DFT results

gallium phosphide/Al0.0625Ga0.9375As0.25P0.75 heterojunction on a (001) GaP substrate; HSE06+SOC; conduction band step from the first layer to the second layer -0.0463 eV; valence band step from the second layer to the first layer -0.179 eV; theoretical Eg(first layer) 2.22 eV; theoretical Eg(second layer) 1.99 eV
In0.125Ga0.875As0.625Sb0.375/GaAs0.5625Sb0.4375 on GaAs0.5625Sb0.4375(110); HSE06+SOC; conduction band step from the first layer to the second layer 0.0820 eV; valence band step from the second layer to the first layer 0.0224 eV; theoretical Eg(first layer) 0.643 eV; theoretical Eg(second layer) 0.747 eV
In0.9375Ga0.0625As0.9375Sb0.0625/In0.5Al0.5As0.3125Sb0.6875 on InAs(001); HSE06+SOC; conduction band step from the first layer to the second layer 1.05 eV; valence band step from the second layer to the first layer -0.288 eV; theoretical Eg(first layer) 0.202 eV; theoretical Eg(second layer) 0.963 eV
ZnCdSe (Zn content 37.5%)/Zn0.5625Cd0.25Mg0.1875Se heterojunction on a (001) InP substrate; HSE06+SOC; conduction band step from the first layer to the second layer 0.375 eV; valence band step from the second layer to the first layer 0.138 eV; theoretical Eg(first layer) 1.62 eV; theoretical Eg(second layer) 2.13 eV
AlN/In0.1875Al0.375Ga0.4375N on GaN(0001); HSE06+SOC; conduction band step from the first layer to the second layer -1.48 eV; theoretical Eg(first layer) 5.08 eV; theoretical Eg(second layer) 3.20 eV
GaP/GaAs on GaAs0.875P0.125(001); HSE06+SOC; conduction band step from the first layer to the second layer -0.00523 eV; valence band step from the second layer to the first layer -0.340 eV; theoretical Eg(first layer) 1.68 eV; theoretical Eg(second layer) 1.34 eV
InGaAs (In content 18.75%)/In0.1875Al0.1875Ga0.625As heterojunction on a (001) GaAs substrate; HSE06+SOC; conduction band step from the first layer to the second layer 0.199 eV; valence band step from the second layer to the first layer 0.102 eV; theoretical Eg(first layer) 1.03 eV; theoretical Eg(second layer) 1.34 eV
In0.0625Al0.9375N/Al0.625Ga0.375N on Al0.625Ga0.375N(10−10); HSE06+SOC; conduction band step from the first layer to the second layer -0.136 eV; theoretical Eg(first layer) 4.89 eV; theoretical Eg(second layer) 4.62 eV
Al0.25Ga0.75As0.625P0.375/AlGaAs (Al content 37.5%) heterojunction on a (001) Al0.375Ga0.625As substrate; HSE06+SOC; conduction band step from the first layer to the second layer 0.000849 eV; valence band step from the second layer to the first layer -0.0283 eV; theoretical Eg(first layer) 1.83 eV; theoretical Eg(second layer) 1.81 eV
ZnCdSe (Zn content 50%)/ZnCdSe (Zn content 68.75%) heterojunction on a (001) InP substrate; HSE06+SOC; conduction band step from the first layer to the second layer 0.134 eV; valence band step from the second layer to the first layer -0.0628 eV; theoretical Eg(first layer) 1.75 eV; theoretical Eg(second layer) 1.82 eV
gallium antimonide/AlPSb (Sb content 93.75%) heterojunction on a (001) GaSb substrate; HSE06+SOC; conduction band step from the first layer to the second layer 0.401 eV; valence band step from the second layer to the first layer 0.501 eV; theoretical Eg(first layer) 0.589 eV; theoretical Eg(second layer) 1.49 eV
InAlP (In content 56.25%)/In0.5625Al0.4375As0.3125P0.6875 heterojunction on a (001) In0.5625Al0.4375P substrate; HSE06+SOC; conduction band step from the first layer to the second layer 0.0925 eV; valence band step from the second layer to the first layer -0.223 eV; theoretical Eg(first layer) 2.19 eV; theoretical Eg(second layer) 2.05 eV
Al0.25Ga0.75As0.3125P0.6875/Al0.6875Ga0.3125As0.4375P0.5625 heterojunction on a (001) GaAs0.5P0.5 substrate; HSE06+SOC; conduction band step from the first layer to the second layer -0.174 eV; valence band step from the second layer to the first layer 0.197 eV; theoretical Eg(first layer) 2.02 eV; theoretical Eg(second layer) 2.05 eV
GaN/Al0.5625Ga0.4375N on Al0.5625Ga0.4375N(10−10); HSE06+SOC; conduction band step from the first layer to the second layer 0.591 eV; theoretical Eg(first layer) 3.39 eV; theoretical Eg(second layer) 4.48 eV
In0.5Al0.1875Ga0.3125P/gallium arsenide heterojunction on a (001) GaAs substrate; HSE06+SOC; conduction band step from the first layer to the second layer -0.294 eV; valence band step from the second layer to the first layer -0.562 eV; theoretical Eg(first layer) 2.16 eV; theoretical Eg(second layer) 1.30 eV
In0.3125Ga0.6875As/In0.1875Al0.8125As on GaAs(001); HSE06+SOC; conduction band step from the first layer to the second layer 0.462 eV; valence band step from the second layer to the first layer 0.507 eV; theoretical Eg(first layer) 0.878 eV; theoretical Eg(second layer) 1.85 eV
AlGaSb (Al content 56.25%)/GaAsSb (Sb content 93.75%) heterojunction on a (110) GaSb substrate; HSE06+SOC; conduction band step from the first layer to the second layer -0.499 eV; valence band step from the second layer to the first layer -0.215 eV; theoretical Eg(first layer) 1.20 eV; theoretical Eg(second layer) 0.481 eV
BaTiO3/BiScO3 on AgNbO3(001); a dielectric-dependent hybrid+SOC (remark: this method failed a lab check: barrier for electrons); conduction band step from the first layer to the second layer 1.25 eV
GaP/Al0.375Ga0.625P on GaP(001); HSE06+SOC; conduction band step from the first layer to the second layer -0.220 eV; valence band step from the second layer to the first layer 0.217 eV; theoretical Eg(first layer) 2.22 eV; theoretical Eg(second layer) 2.21 eV
AlGaP (Al content 31.25%)/GaAsP (P content 81.25%) heterojunction on a (001) AlAs0.125P0.875 substrate; HSE06+SOC; conduction band step from the first layer to the second layer 0.229 eV; valence band step from the second layer to the first layer -0.280 eV; theoretical Eg(first layer) 2.14 eV; theoretical Eg(second layer) 2.09 eV
zinc selenide/SiGe (Ge content 87.5%) heterojunction on a (110) GaAs substrate; HSE06+SOC (remark: this method failed a lab check: barrier for electrons); conduction band step from the first layer to the second layer -0.0625 eV
lanthanum gallate/K0.5Ag0.5NbO3 heterojunction on a (001) LaGaO3 substrate; a dielectric-dependent hybrid+SOC (remark: this method failed a lab check: barrier for electrons); conduction band step from the first layer to the second layer -2.63 eV
InAlN (In content 6.25%)/AlGaN (Al content 81.25%) heterojunction on a (0001) GaN substrate; HSE06+SOC; conduction band step from the first layer to the second layer 0.00343 eV; theoretical Eg(first layer) 4.72 eV; theoretical Eg(second layer) 4.67 eV
AlGaN (Al content 18.75%)/InAlN (In content 37.5%) heterojunction on a (0001) GaN substrate; HSE06+SOC; conduction band step from the first layer to the second layer -0.613 eV; theoretical Eg(first layer) 3.57 eV